Calculated properties

formula	case	functional	remark	transition-state energy (relative to the separated reactants) [eV]	activation barrier (from the adsorbed state) [eV]	shift of the transition-state energy by the inhibitor (inhibited less uninhibited surface, each at its best site) [eV]	reaction energy (from the separated reactants to the adsorbed products) [eV]
a-SiO2 (4.1 OH/nm²)	reaction O-H* + Ru(tmm)(CO)3 → O-Ru(CO)3(tmm·H)* (Ru(tmm)(CO)3 = tricarbonyl(trimethylenemethane)ruthenium) at a full inhibitor layer of butyltrihydroxysilane (bound by Si(nBu)(OH)3 + H* → SiC4H11O2* + H2O; 2.8 per nm²), less one molecule per cell,, simulation cell cross-section 1.45 nm²	optB88-vdW//r2SCAN+rVV10	not checked against measurements; one patch of a glass that a learned potential made; the slab has a lower form	0.04	0.95	0.14	-0.91